1. Zr2Se3Te (No. 156), at the lattice parameters of Pt2Se3Te: LDA (VWN) average DOS within approximately ±0.2 eV of the Fermi level 0.256 states/eV per atom